Calculated properties

We ran HSE06+D3(BJ) on CI3F (space group Pnma) (under an applied pressure of 4.5 GPa) and found that its computed smallest direct gap is 2.589 eV.
We ran r2SCAN on TlSe-type In0.5Ga0.5Se (under an applied pressure of 1 GPa) and found that its computed band gap is 0.00 eV.
When BiInCs2Br6 (space group Fm-3m) (+2% (001) biaxial strain, out-of-plane dimension fixed) is calculated with HSE06, the mean distance to the nearest neighbour is 3.170 Å, the shortest distance from Bi to its first shell of neighbours is 2.858 Å and the longest distance from Bi to its first shell of neighbours is 2.878 Å.
When Ag3ScAs2O8 (space group C2/m) (biaxial ε_∥ = +2.4%, (100) plane) is calculated with HSE06 (remark: doubtful), the hole mass (harmonic mean over directions) is 2.469 m_e.
When Sn3Cu7Pd2 (space group Imm2) is calculated with r2SCAN, the density is 9.699 g/cm³, the mean distance to the nearest neighbour is 2.695 Å, the lattice constant a is 3.863 Å, the lattice constant c is 7.704 Å and the mean distance from the Pd site to its 12 nearest neighbours is 2.752 Å.
When TiMg6O8 (space group Fm-3m) is calculated with PBEsol (remark: doubtful), the mean electron mass is 2.73 m_e.
When Mn2FeCo4Ni5 (space group Pmm2) (-1.5% biaxial strain in the (001) plane) is calculated with MEAM (force field), the volume is 11.1 Å³/atom.
We ran PET-MAD-S 1.6 (machine-learned potential) on InAg2AsS4 (space group Aem2) (remark: doubtful: the cells may differ in a second way, such as a distortion that only some of them made, so their differences needn't come from the stated change) and found that its energy relative to the I-4 order is -43.02 meV/atom.
When TaWIr6 (space group P-6m2) (+2% biaxial strain in the (0001) plane, other dimensions held) is calculated with BEEF-vdW, the density of states within about 0.2 eV of the Fermi level is 0.515 states/eV per atom, the energy relative to the unstrained cell is 26.56 meV/atom and the mean in-plane stress, positive in tension is 13.64 GPa.
When HgI (space group P63mc) (at 0.5 GPa) is calculated with M06-SX (remark: doubtful: it includes the strain energy of another functional's geometry), the enthalpy relative to the I4/mmm structure is 385.9 meV/atom.
When Bi2RuTiO6 (space group C2/m) (at 8 GPa) is calculated with PBEsol, the density of states within about 0.2 eV of the Fermi level is 0.365 states/eV per atom.
We ran r2SCAN on RbK2Cu3Sb2 (space group R-3m) (on the lattice of RbK2Cu3As2) and found that its elastic constant C33 is 71.16 GPa, its elastic constant C44 is 23.45 GPa, its Poisson's ratio (Hill average) is 0.314, its longitudinal speed of sound in a polycrystal is 3.626 km/s, its transverse speed of sound in a polycrystal is 1.889 km/s and its elastic Debye temperature is 215.1 K.